Simulation summary

PdCu3Au4 (P4/mmm), (104) surface
functional: DFT (r2SCAN)
work function: 5.0 eV

WFe2 (101) (I4/mmm, No. 139)
functional: DFT (r2SCAN)
work function: 4.4 eV

Pt11In5 (P2/m), (012) surface
functional: DFT (r2SCAN)
work function: 4.8 eV

Ti4SiC2 (023) (Cmcm, No. 63)
functional: DFT (r2SCAN)
work function: 3.7 eV

TaAg2 (10-11) (P6/mmm, No. 191)
functional: DFT (r2SCAN)
work function: 4.4 eV

NaCl-type cerium nitride (210)
functional: DFT (LDA)
work function: 2.2 eV

PrPd2Si (201) (Pnma, No. 62)
functional: DFT (r2SCAN)
work function: 3.6 eV

BaCo5As3 (112) (Cmcm, No. 63)
functional: DFT (r2SCAN)
work function: 3.9 eV

Ti4ZnSi7 (116) (I-4m2, No. 119)
functional: DFT (r2SCAN)
work function: 4.3 eV

A15 V3Ir (Pm-3n), (310) surface
functional: DFT (r2SCAN)
work function: 4.3 eV

V7W2Mo2 (20-1) (C2/m, No. 12)
functional: DFT (r2SCAN)
work function: 4.2 eV

Gd3Ni7B2 (P63/mmc), (10-12) surface
functional: DFT (r2SCAN)
work function: 3.5 eV

Y3Si (100) (Pnma, No. 62)
functional: DFT (r2SCAN)
work function: 3.1 eV

Ti9O2N4 (11-20) (P-3c1, No. 165)
functional: DFT (r2SCAN)
work function: 3.5 eV

Co2GaSn (211) (Fm-3m, No. 225)
functional: DFT (r2SCAN)
work function: 4.6 eV

Nd11Cu4In9 (110) (Cmmm, No. 65)
functional: DFT (r2SCAN)
work function: 3.1 eV

MnOs (100) (Pmma, No. 51)
functional: DFT (r2SCAN)
work function: 4.7 eV

VCoB3 (Cmcm), (010) surface, no spin
functional: DFT (r2SCAN)
work function: 5.1 eV

Zr5CuSn3 (11-20) (P6_3/mcm, No. 193)
functional: DFT (r2SCAN)
work function: 4.2 eV

BaGdZn2Ge2 (0001) (P6_3/mmc, No. 194)
functional: DFT (r2SCAN)
work function: 1.7 eV

CaNi2Ge2 (I4/mmm), (105) surface, no spin
functional: DFT (r2SCAN)
work function: 3.6 eV

NaTa3N5 (Cmcm), (043) surface
functional: DFT (r2SCAN)
work function: 3.2 eV

HfNb2Mo (015) (Immm, No. 71)
functional: DFT (r2SCAN)
work function: 3.9 eV

hexagonal Mg2Ni (0001), no spin
functional: DFT (r2SCAN)
work function: 3.5 eV

ThNb2C2 (C2/c), (10-1) surface
functional: DFT (r2SCAN)
work function: 3.4 eV

Y5Al3C4 (31-2) (C2/m, No. 12)
functional: DFT (r2SCAN)
work function: 3.5 eV

LaPtCuGe2 (112) (P4/nmm, No. 129)
functional: DFT (r2SCAN)
work function: 4.0 eV

Li2Pt (10-10) (P6/mmm, No. 191)
functional: DFT (r2SCAN)
work function: 2.7 eV

Fe6Ga (42-1) (C2/m, No. 12)
functional: DFT (r2SCAN)
work function: 3.8 eV

ZrInSn (001) (I4_1/amd, No. 141)
functional: DFT (r2SCAN)
work function: 3.8 eV

ScMo2O6 (P21/c), (11-1) surface
functional: DFT (r2SCAN)
work function: 4.6 eV

LaCo4B (10-12) (P6/mmm, No. 191)
functional: DFT (r2SCAN)
work function: 3.6 eV